Calculated properties

rev-vdW-DF2 run on α-cristobalite SiO2(101) with 4.9 single silanols per nm², band of the Si-O stretch of O bonded to Hf and Si (mixed with the Hf-O stretch of O bonded to Hf and Si; one mode per cell) at the reacting site before the step O-HfCl3* + O → O-HfOCl2* + Cl (earlier: HfCl4 binds at O-H and loses Cl as HCl), 1.6 nm² cell (remark: such values missed their lab check in r2SCAN+rVV10) finished: harmonic wavenumber = 998 cm-1